First-principles data

1. cubic MgS (F-43m, no. 216), (110) slab, MgS-terminated, with MgS beneath, from the bulk band edges: r²SCAN ionization energy 6.8 eV
2. orthorhombic BaCaGa4O8 (Imm2, no. 44), H_i center, optimal growth conditions for forming the defect: r²SCAN with HSE06 band edges (remark: further charges may be stable) formation energy with Fermi level in mid gap 0.01 eV
3. monoclinic ZrO2, diffusion of the Sc_Zr-V_Zr complex, 5- charge state: r²SCAN (remark: The guest and the vacancy have formal charges of one sign, so they may repel, and be kept together only by the definition) migration barrier (along [0 0 1]) 2.34 eV, top of the highest hop in which the guest moves 2.34 eV, upper bound on the migration barrier (within the (1 0 0) plane) 2.68 eV, upper bound on the migration barrier (in all three dimensions) 3.49 eV
4. tetragonal Ca2ZnN2 (I4/mmm, no. 139), N_Zn center: HSE06 transition level above valence band (+3/+1) 0.42 eV, transition level below conduction band (+3/+1) 1.23 eV
5. KTP-type KSnO(PO4), C_O center, site 4a: 0.11 0.82 0.53: r²SCAN with HSE06 band edges zero phonon line (electron capture at charge +2) 3.27 eV, relaxation energy (electron capture at charge +2) 1.51 eV, mean phonon energy (electron capture at charge +2) 109 meV, classical barrier to nonradiative capture (electron capture at charge +2) 0.51 eV, emission peak if radiative (electron capture at charge +2) 1.76 eV, emission width at 300 K (electron capture at charge +2) 0.97 eV
6. α-quartz GeO2 (P3_121, no. 152), (V_O–H_i) defect complex: HSE06 (remark: v_O–H_i(+3) may not be converged) net spin moment (charge +3) 0 μB
7. monoclinic K3GdAs2S8 (C2/c, no. 15), (010) slab, terminated by half a plane of K, with KS2 beneath: r²SCAN+rVV10 surface energy 0.3 J/m²
8. bixbyite Dy2O3, V_O center: HSE06 zero phonon line (hole capture at charge +1) 3.07 eV, relaxation energy (hole capture at charge +1) 0.99 eV, mean phonon energy (hole capture at charge +1) 47 meV, lower bound on the Huang Rhys factor (hole capture at charge +1) 20.9, classical barrier to nonradiative capture (hole capture at charge +1) 1.10 eV, emission peak if radiative (hole capture at charge +1) 2.09 eV
9. Ag3BiTe4 (C2/m), (100) surface, ending in half a plane of Ag over Te: r²SCAN+rVV10 tensile surface stress averaged over directions 1.0 N/m
10. sinoite (Si2N2O), (N_O–V_O) defect complex: PBE0 (remark: at or just beyond a band edge in HSE06) transition level above valence band (-2/-3) 7.04 eV, transition level below conduction band (-2/-3) 0.32 eV
11. triclinic Pb6B10O21 (P-1, no. 2), V_O center, Wyckoff position 2i (0.35, 0.42, 0.2), at the chemical potential limit that most favours the defect: r²SCAN with HSE06 band edges (remark: further charges may be stable) formation energy with Fermi level in mid gap 1.56 eV
12. orthorhombic SrCaZnAsP (Cmc2_1, no. 36), (100) slab, SrCaZnAsP-terminated, with SrCaZnAsP beneath: r²SCAN surface energy 1.0 J/m²
13. PaN (Fm-3m), (100) surface, ending in PaN over PaN: r²SCAN surface energy 1.9 J/m²
14. monoclinic Sc2CrF8 (C2/m, no. 12), (010) slab, terminated by 2 F, with Sc2CrF4 beneath: r²SCAN+U computed gap at face 1.90 eV
15. tetragonal PrAlGe (I4_1md, no. 109), (001) slab, terminated by half a plane of Al, with Pr beneath and, on the other side, terminated by half a plane of Al, with Ge beneath: r²SCAN mean surface energy 1.39 J/m², mean tensile surface stress averaged over directions 1.4 N/m
16. BaSr2O3 (P-3m1), N on O's site, site 2d at 1/3 2/3 0.82, in the growth that favours it most: r²SCAN with HSE06 band edges formation energy with Fermi level in mid gap 1.29 eV